Calculated properties

| formula | space group | system | functional | remark | result | measured |
|---|---|---|---|---|---|---|
| amorphous Si3N4 with 4.3 NH2 and 4.3 NH per nm² | - | reaction N-H* + Ru(tmm)(CO)3 → N-Ru(CO)3(tmm·H)* (Ru(tmm)(CO)3 = tricarbonyl(trimethylenemethane)ruthenium) at a full inhibitor layer of butylamine (bound by BuNH2 → C4H11N*; 1.7 per nm²), 1.16 nm² cell | ωB97M-V//r2SCAN+rVV10 | not checked against measurements; its edge-sharing tetrahedra may be unusually reactive; one patch of a glass that a learned potential made; other bonds change too; the slab has a lower form | adsorbed-product state energy with respect to the isolated reactants -0.78 eV | - |
| CsCl-type PdMg | Pm-3m | crystal structure from r2SCAN | r2SCAN + SOC + Boltzmann transport with a constant mean free path | the same calculation in r2SCAN missed its lab check; the lattice has imaginary phonons at 295 K in one or more functionals | initial slope dρ_H/dB of the ordinary Hall resistivity at 295 K (negative if electron-like) -0.629 ×10⁻¹⁰ m³/C | - |
| fluorinated α-Al<sub>2</sub>O<sub>3</sub>(0001) with 10.2 F/nm² | - | reaction Al* + 3 F* + 2 CH3OH(g) → Al vacancy + AlF(OCH3)2(g) + 2 HF(g) at a top Al atom (originally bonded to 3 F and 3 O), restructured surface, 1.37 nm² supercell | HSE06-D3(BJ)//r2SCAN+rVV10 | r2SCAN+rVV10 missed its lab check on which materials etch; the starting site has a lower form; the surface has many rebuilt forms, and lower ones may exist | overall reaction energy per removed atom 5.49 eV | - |
| Cl + Ir system (two neutral atoms in free space) | - | lowest electronic state found, relative to the separated-atom limit | scalar-relativistic PBE0 | not checked against measurements | interatomic potential at 0.7 Å 584.7 eV; interatomic potential at 0.8 Å 352.7 eV; interatomic potential at 0.9 Å 213.7 eV | - |
| monoclinic ZrO<sub>2</sub>(-111), hydroxylated (4.5 bridging OH per nm²) | - | H2O adsorbed on a full inhibitor layer of acetic acid (bound by AcOH + OH* → C2H3O2* + H2O; 4.5 per nm²), at a gas pressure of 10 Pa, in a 1.33 nm² simulation cell | transition-state theory on optB88-vdW//r2SCAN+rVV10 | r2SCAN+rVV10 missed its lab check on layers' densities and losses | log10 of the equilibrium fractional coverage by the intact molecule at 250 °C, ignoring reactions -1.6 | - |
| amorphous SiOCN with 11% H (modelled as Si40O40N18C10H14) | - | one NH3 molecule, at one cell's bottleneck, in a ring of 8 Si, 1 C, 2 N and 5 O atoms, centred 2.03 Å from the nearest atom of the undisturbed glass, closest contact H to H 2.07 Å | transition-state theory on r2SCAN+rVV10 | not checked against measurements; the glass is a bond-switching model; may hold only below about 10^1 Pa; uncertain by an order of magnitude or more; a real film may be far more permeable | base-10 logarithm of the gas permeability of that cell in mol/(m·s·Pa) at 25 °C in the dilute limit -19.5 | - |
| a-GaZnO (Ga:Zn = 5:1) | - | Ga atom (neighbours O at 1.85, 1.88 and 1.89 Å; nearest metal Zn at 2.91 Å; 1.8 Å from the defect) with the most spin in its sphere at an O vacancy (charge +1; the missing O was bonded to 2 Ga and 2 Zn; nearest metals Ga at 1.8 Å, Zn at 2.0 Å, Zn at 2.2 Å, Ga at 2.3 Å and Ga at 3.2 Å) | r²SCAN | not checked against measurements; a learned potential made the glass; this method's Ga and In couplings were 30 to 70% too small in two measured radicals; the isotropic part lacks core polarization; this form is never the stable one in HSE06 | isotropic average Tr(A)/3 of the ⁶⁹Ga hyperfine tensor 2558 MHz; gallium-69 principal hyperfine value of least magnitude 2495 MHz; ⁶⁹Ga hyperfine principal value (intermediate in magnitude) 2499 MHz; largest-magnitude ⁶⁹Ga A-tensor principal component 2681 MHz | - |
| Si(100)-(2×1):H, one H per surface dimer atom | - | reaction Si-H* + AlCl3 → Si-AlCl2* + HCl (ligand exchange on a hydrogen-ended surface), surface supercell of 1.18 nm² | transition-state theory on rev-vdW-DF2//r2SCAN+rVV10 | not checked against measurements; the products lie above the transition state | log10(rate/s⁻¹) per free site from the gas at 1 Torr, 100 °C -8.1; log10(rate/s⁻¹) per free site from the gas at 1 Torr, 200 °C -6.0; log10(rate/s⁻¹) per free site from the gas at 1 Torr, 300 °C -4.6; log10(rate/s⁻¹) per free site from the gas at 1 Torr, 400 °C -3.5; log10 of the rate constant in s⁻¹ from the adsorbed state at 100 °C -5.2; log10 of the rate constant in s⁻¹ from the adsorbed state at 200 °C -1.4 | - |
| Al<sub>7</sub>BN<sub>8</sub> | Cm | Ru<sub>B</sub> center, ordered structure, atoms exchanged with the bulk elements | rev-vdW-DF2 with HSE06 band edges | not converged with the cell's size; not checked against measurements | formation energy with the Fermi level at midgap 4.00 eV; most stable charge state with the Fermi level at midgap 0.00 e | - |
| 4H-SiC | P6<sub>3</sub>mc | As<sub>Si</sub>–N<sub>i</sub> center, 4H polytype, charge +1, spin 1/2, on the quasi-cubic site of Si, about C1 symmetry, nucleus: As with 4 C at 1.84 to 1.92 Å, part of the defect, 1.84 Å from the atom with the most spin | HSE06 | the isotropic part lacks core polarization; in a test radical the isotropic part was over 25% off the all-electron value | isotropic part of the ⁷⁵As hyperfine interaction -78.8 MHz; ⁷⁵As anisotropic hyperfine constant b (A∥ = a + 2b) -5.79 MHz | - |
| a-InGaZnO (In:Ga:Zn = 1:1:2) with one O atom replaced by F | - | in place of O that was bonded to Zn at 1.94 and 2.00 Å, In at 2.12 Å and Ga at 2.14 Å, Fermi energy at the conduction band edge, with respect to ½F<sub>2</sub> and ½O<sub>2</sub> | HISS | a learned potential made the glass; not checked against measurements; one site in one model | E<sub>f</sub> (q = -1) 0.42 eV | - |
| H interstitial near the nitrided SiO<sub>2</sub>/4H-SiC interface on the polar faces | - | 1.0 Å into the 4H-SiC from interface 1, the Si face, (0001), of 4H-SiC against nitrided SiO2, bonded to 1 C + 1 Si at charge +1, bonded to 2 Si at charge -1 | HISS | one site in one model; its depth differs with its charge; the same calculation in HSE06 missed its lab check | (+1/-1) charge transition level above the VBM of 4H-SiC 2.36 eV | - |
| Ta(OEt)5 adsorbed on α-cristobalite SiO2(101) with 4.9 single silanols per nm² | - | undissociated, 0.61 molecules/nm² | r2SCAN+rVV10 | this method missed its lab check; counts from the monomer, though the vapour can be largely dimers | E<sub>ad</sub> (negative values indicate attraction to the surface) -1.61 eV | - |
| Mo3Al | Pm-3n | - | r²SCAN | not checked against measurements | area-normalized bulk ballistic conductance G<sub>bal</sub>/A along [1-21] at 300 K 0.520 ×10¹⁵ S/m² | - |
| gas-phase reaction MgCp2 + HF → MgCpF + CpH | - | - | transition-state theory on ωB97M-V//PBE0-D3(BJ) | not checked against measurements; the reactants first form a complex; the barrier from the reactants' complex may be much higher | log10(k′/s⁻¹), with k′ the pseudo-first-order rate constant at 100 Pa co-reactant and 200 °C 5.9; log10(k′/s⁻¹), with k′ the pseudo-first-order rate constant at 100 Pa co-reactant and 300 °C 5.4; log10(k′/s⁻¹), with k′ the pseudo-first-order rate constant at 100 Pa co-reactant and 400 °C 5.2 | - |
| monoclinic HfO<sub>2</sub> | - | Br<sub>O</sub> center, at the O site with 3 Hf neighbors (average distance 2.08 Å), spin moment 1 μB in the 0 charge state and 0 μB in the -1 charge state | DD-r2SCAN | the host also self-traps holes; such values missed their lab check | full width at half maximum of the emission band at 0 K for hole capture at charge -1 0.47 eV | - |
| reaction 1/2 Ni2Si(s) + SiH2Cl2(g) → NiSi(s) + 1/2 SiCl4(g) + H2(g) | - | - | rev-vdW-DF2 | not checked against measurements | reaction energy (electronic) -0.29 eV; reaction Gibbs energy at 200 °C with all gaseous species at partial pressures of 1 bar -0.46 eV; reaction Gibbs energy at 300 °C with all gaseous species at partial pressures of 1 bar -0.48 eV; reaction Gibbs energy at 400 °C with all gaseous species at partial pressures of 1 bar -0.51 eV | - |
| Ag | Fm-3m | - | PBEsol | not checked against measurements | e-ph coupling constant 0.122; transport EPC constant λ<sub>tr</sub> 0.118; ω<sub>log</sub> 12.8 meV | electron–phonon coupling constant 0.1 (empirical, from tunnelling, Tc and specific heat) |
| reaction [Cu(H<sub>2</sub>O)<sub>4</sub>]⁺ + CH<sub>4</sub>N<sub>2</sub>O ⇌ [Cu(CH<sub>4</sub>N<sub>2</sub>O)(H<sub>2</sub>O)<sub>2</sub>]⁺ + 2 H<sub>2</sub>O in water | - | ligand, in any protonation state: urea | ωB97M-V/SMD//B3LYP-D4 with 12 explicit outer waters plus a DLPNO-CCSD(T) correction found without them | the same calculation in ωB97M-V/SMD missed its lab check; the method's mean absolute error on like measurements is 2.3 log units | decadic logarithm of the complexation constant at 25 °C 2.2 | - |
| gaseous MoCl4(NH2)⁻ | - | triplet, anion of: amidotetrachloromolybdenum | ωB97X-D3(BJ) | - | shortest Mo–Cl bond length (central atom to ligand) 2.303 Å; longest center-to-ligand Mo–Cl distance 2.400 Å; Mo–N interatomic distance 1.885 Å; narrowest Cl–Mo–Cl angle 91 °; largest Cl–Mo–Cl bond angle 174 °; θ<sub>min</sub>(Cl–Mo–N) 87 ° | - |
| splitting of a free LaOF molecule into neutral LaO and F fragments | - | - | PBE0-D3(BJ)//ωB97X-D3(BJ) | not checked against measurements | bond strength (BDE, 0 K) 6.01 eV | - |
| B-doped 3C-SiC (F-43m) with 3.7% of the Si sites substituted (1.8×10²¹ cm⁻³) | - | neutral dopants in a periodic supercell, undoped r2SCAN lattice parameters, without SOC | LAK on r2SCAN geometries | not checked against measurements | valence band maximum relative to the Fermi level 0.201 eV; distance of the Fermi level below the bottom of the conduction band 2.299 eV | - |
| H loss from BHN(C(CH<sub>3</sub>)(NCH(CH<sub>3</sub>)<sub>2</sub>))(CH(CH<sub>3</sub>)<sub>2</sub>)* on Cu(111) to give BN(C(CH<sub>3</sub>)(NCH(CH<sub>3</sub>)<sub>2</sub>))(CH(CH<sub>3</sub>)<sub>2</sub>)* and H* | - | - | rev-vdW-DF2 | not checked against measurements | reaction energy relative to isolated adsorbed species, without coadsorbate interactions -0.02 eV | - |
| reaction Pt(CO)<sub>4</sub>(g) + e⁻ → Pt(CO)<sub>3</sub>⁻(g) + CO(g) | - | - | PBE0-D3(BJ)//ωB97X-D3(BJ) | not checked against measurements | minimum energy thermochemically required for the reaction at 0 K -0.69 eV | - |
| ZnEt2 adsorbed on a free monolayer of MoS2 | - | undissociated, 0.72 molecules/nm² | RPBE-D3//r2SCAN+rVV10 | not checked against measurements | E<sub>ad</sub> (negative values indicate attraction to the surface) -0.61 eV | - |
| a single Co adatom on monolayer WSe2 | - | unreacted with the surface | PBEsol | the same calculation in r2SCAN+rVV10 missed its lab check | energy required to remove the adatom from the surface to vacuum as a free atom 2.70 eV | - |
| a-In–Ga–Zn–O with cation ratio In:Ga:Zn = 1:3:6 | - | Ga atom (bonded to 5 O; to 4 O without the defect; 2.46 Å from the defect) at interstitial H (charge +1; as a hydroxyl; nearest metals Zn at 2.4 Å, Ga at 2.4 Å, Ga at 2.5 Å, Ga at 2.5 Å and Zn at 2.6 Å) | HSE06 on r2SCAN geometries | such values missed their lab check; a learned potential made the glass; includes a lasting rearrangement of the glass | ⁷¹Ga C_Q -17.4 MHz | - |
| a-InZnO (In:Zn = 1:1) | - | O atom (neighbours Zn at 1.93 Å (which has 4 O), Zn at 1.96 Å (2 O), Zn at 1.97 Å (5 O), In at 2.12 Å (5 O); 3.06 Å from the defect) at an O vacancy (charge 0; the missing O was bonded to 1 In and 3 Zn; nearest metals Zn at 1.4 Å, Zn at 1.8 Å, Zn at 1.9 Å, In at 2.3 Å and Zn at 3.0 Å), broadened by 1 eV, energy scale aligned to the experimental peak of ZnO | r2SCAN with a full core hole | such values missed their lab check; a learned potential made the glass | O K-edge absorption threshold (taken at a cross-section of 0.25 Mb) 532.25 eV; O K-edge XAS centroid (528–548 eV) 538.79 eV; energy of the 1st of 3 peaks in the oxygen K-edge X-ray absorption spectrum 534.3 eV; energy of the 2nd of 3 peaks in the O K-edge XANES 536.3 eV; energy of the 3rd of 3 absorption maxima at the oxygen K edge 545.2 eV | - |
| binding of H<sub>2</sub>NSO<sub>3</sub>⁻ to [Hf(OH)<sub>4</sub>(H<sub>2</sub>O)<sub>2</sub>] in water with uptake of one H⁺ to form [Hf(H<sub>2</sub>NSO<sub>3</sub>)(OH)<sub>3</sub>(H<sub>2</sub>O)<sub>2</sub>] and H<sub>2</sub>O | - | ligand, in any protonation state: sulfamate | r2SCAN-D4/SMD//B3LYP-D4 with 12 explicit outer waters | not checked against measurements, and ωB97M-V/SMD's mean absolute error on binding constants is 1.8 log units | log10(K<sub>eq</sub>) at T = 25 °C 2.2 | - |
| Hf<sub>0.5</sub>Zr<sub>0.5</sub>O<sub>2</sub> (polar orthorhombic Pca2₁) doped with Ga on 18.8% of the cation sublattice and charge-balanced by vacancies on 4.69% of O sites | - | fully relaxed, single Hf<sub>13</sub>Zr<sub>13</sub>Ga<sub>6</sub>O<sub>61</sub> SQS | r2SCAN+rVV10 | - | effective number of nearest neighbors of Ga 4.7; mean Ga bond length 1.937 Å; effective number of nearest neighbors of Hf 6.3; mean Hf bond length 2.110 Å; effective number of nearest neighbors of Zr 6.5; mean Zr bond length 2.136 Å | - |
| Cl at the Σ = 9 (221)[1-10] symmetric tilt grain boundary in fcc Ir | - | on Ir sites, solute coverage 4.51 atoms/nm² | r2SCAN + Landauer transport | this method missed its lab check on pure metals' clean boundaries; the solute changed the boundary's structure; may not be converged | RA_doped − RA_clean 0.126 fΩ m²; resistance-area product 0.760 fΩ m²; average reflection probability R 59.8 %; Landauer conductance per unit cross-sectional area 0.7867 ×10¹⁵ S/m² | - |
| In vacancy near the interface of a-Al<sub>2</sub>O<sub>3</sub> on In<sub>2</sub>O<sub>3</sub>(001) in the bixbyite (Ia-3) structure | - | in bixbyite In<sub>2</sub>O<sub>3</sub>, 3.7 Å from interface 1 | HISS | one site in one model; the same calculation in HSE06 missed its lab check | +1/0 ionization level above the VBM of bixbyite In<sub>2</sub>O<sub>3</sub> 1.42 eV; 0/-2 ionization level above the VBM of bixbyite In<sub>2</sub>O<sub>3</sub> 2.30 eV; 0/-3 ionization level above the VBM of bixbyite In<sub>2</sub>O<sub>3</sub> 2.31 eV | - |